First-principles data

r²SCAN+U shifted to the HSE06 gap gives SnWF<sub>6</sub> (No. 15) an index of refraction along b at a wavelength of 589 nm of 1.74, a refractive index at 589 nm at 45° to the c axis of 1.76 and a refractive index for 589 nm light polarised at an angle of 32° to the a-axis of 1.84.
r²SCAN predicts that Cs3PaF8 (I4/mmm) has a volume per atom of 22 Å3/atom.
r²SCAN predicts that Eu(SeO<sub>3</sub>)Br (No. 62) has an energy above the ground-state hull of 0.0 meV atom⁻¹, an E<sub>coh</sub> of 4.25 eV/atom and a crystal density of 4.89 g/cm3.
r²SCAN predicts that VNiPt<sub>3</sub> (No. 15) has a DOS at the Fermi level of 1.04 per eV per atom.